Task: estimate the the study of adsorption in HSE06+D4 (starting from r2SCAN's structures) result for the (110) face of chalcopyrite BeGeP2.
Answer: adsorption energy E_ads of CO calculated using HSE06 with the D4 dispersion correction -0.84 eV

Task: estimate the the study of adsorption in HSE06+D4 (starting from r2SCAN's structures) result for the (110) face of Hg2GeSiP4 (space group #82).
Answer: adsorption energy E_ads of CO calculated using HSE06 with the D4 dispersion correction -0.22 eV

Q: What does the study of adsorption in HSE06+D4 (starting from r2SCAN's structures) give for the (001) face of ZnMoO4 (space group #13) (slab: large)?
A: The adsorption energy E_ads of CO calculated using HSE06 with the D4 dispersion correction is -0.67 eV.

Task: estimate the the study of adsorption in HSE06+D4 (starting from r2SCAN's structures) result for the (100) face of SnGeO4 (space group #65).
Answer: adsorption energy E_ads of CO calculated using HSE06 with the D4 dispersion correction -0.72 eV

Task: estimate the the study of adsorption in HSE06+D4 (starting from r2SCAN's structures) result for the (110) face of AgMg2InS4 (space group #31) (slab: large).
Answer: adsorption energy E_ads of CO calculated using HSE06 with the D4 dispersion correction -0.58 eV

Q: What does the study of adsorption in HSE06+D4 (starting from r2SCAN+rVV10's structures) give for the (111) face of C6H18B10O2 (space group #2)?
A: The adsorption energy E_ads of CO calculated using HSE06 with the D4 dispersion correction is -0.14 eV.

Task: estimate the the study of adsorption in HSE06+D4 (starting from r2SCAN's structures) result for the (100) surface of Ba2Ti3Nb4O18 (space group P21/c).
Answer: adsorption energy E_ads of CO calculated using HSE06 with the D4 dispersion correction -0.38 eV

Task: estimate the the study of adsorption in HSE06+D4 (starting from r2SCAN+rVV10's structures) result for the (010) face of CdZn2Te3 (space group #9).
Answer: adsorption energy E_ads of CO calculated using HSE06 with the D4 dispersion correction -0.33 eV

Task: estimate the the study of adsorption in HSE06+D4 (starting from r2SCAN's structures) result for the (001) surface of K2FeF5 (space group Pnma).
Answer: adsorption energy E_ads of CO calculated using HSE06 with the D4 dispersion correction -0.18 eV

Q: What does the study of adsorption in HSE06+D4 (starting from r2SCAN's structures) give for the (010) face of Zn2SnGeN4 (space group #31)?
A: The adsorption energy E_ads of CO calculated using HSE06 with the D4 dispersion correction is -0.48 eV.

Task: estimate the the study of adsorption in HSE06+D4 (starting from r2SCAN's structures) result for the (114) face of Y3Pt4Si4 (space group #71).
Answer: adsorption energy E_ads of CO calculated using HSE06 with the D4 dispersion correction -1.33 eV

Task: estimate the the study of adsorption in HSE06+D4 (starting from r2SCAN's structures) result for the (0001) face of Ru2Pt (space group #166).
Answer: adsorption energy E_ads of CO calculated using HSE06 with the D4 dispersion correction -1.652 eV

Task: estimate the the study of adsorption in HSE06+D4 (starting from r2SCAN's structures) result for the (110) face of chalcopyrite CdSnP2 (space group #122).
Answer: adsorption energy E_ads of CO calculated using HSE06 with the D4 dispersion correction -0.70 eV

Task: estimate the the study of adsorption in HSE06+D4 (starting from r2SCAN's structures) result for the (2-1-12) face of PmTiNbO6 (space group #149) (slab: large).
Answer: adsorption energy E_ads of CO calculated using HSE06 with the D4 dispersion correction -0.60 eV

Q: What does the study of adsorption in HSE06+D4 (starting from r2SCAN's structures) give for the (001) face of AgIn2AsSe2 (space group #119)?
A: The adsorption energy E_ads of CO calculated using HSE06 with the D4 dispersion correction is -0.16 eV.

Task: estimate the the study of adsorption in HSE06+D4 (starting from r2SCAN's structures) result for the (103) surface of LaRhPdGe2 (space group I-4m2).
Answer: adsorption energy E_ads of CO calculated using HSE06 with the D4 dispersion correction -1.344 eV

Task: estimate the the study of adsorption in HSE06+D4 (starting from r2SCAN's structures) result for the (110) face of Ga8As7P (space group #216) (remark: on one of two sides that nearly tie).
Answer: adsorption energy E_ads of CO calculated using HSE06 with the D4 dispersion correction -0.46 eV

Task: estimate the the study of adsorption in HSE06+D4 (starting from r2SCAN+rVV10's structures) result for the (100) face of Mg3HgTe4 (space group #215).
Answer: adsorption energy E_ads of CO calculated using HSE06 with the D4 dispersion correction -0.41 eV

Q: What does the study of adsorption in HSE06+D4 (starting from r2SCAN's structures) give for the (110) face of Li2MgGeTe4 (space group #82)?
A: The adsorption energy E_ads of CO calculated using HSE06 with the D4 dispersion correction is -0.48 eV.

Task: estimate the the study of adsorption in HSE06+D4 (starting from r2SCAN+rVV10's structures) result for the (110) face of chalcopyrite LiInSe2 (space group #122).
Answer: adsorption energy E_ads of CO calculated using HSE06 with the D4 dispersion correction -0.37 eV

Q: What does the study of adsorption in HSE06+D4 (starting from r2SCAN's structures) give for the (100) face of Mg3ZnTe4 (space group #215)?
A: The adsorption energy E_ads of CO calculated using HSE06 with the D4 dispersion correction is -0.40 eV.

Task: estimate the the study of adsorption in HSE06+D4 (starting from r2SCAN's structures) result for the (110) surface of B2 ScRh (space group Pm-3m).
Answer: adsorption energy E_ads of CO calculated using HSE06 with the D4 dispersion correction -2.19 eV

Q: What does the study of adsorption in HSE06+D4 (starting from r2SCAN+rVV10's structures) give for the (100) face of SbAsSe3 (space group #62) (slab: large)?
A: The adsorption energy E_ads of CO calculated using HSE06 with the D4 dispersion correction is -0.13 eV.

Task: estimate the the study of adsorption in HSE06+D4 (starting from r2SCAN's structures) result for the (011) face of monoclinic Li2Fe(SO4)2.
Answer: adsorption energy E_ads of CO calculated using HSE06 with the D4 dispersion correction -0.22 eV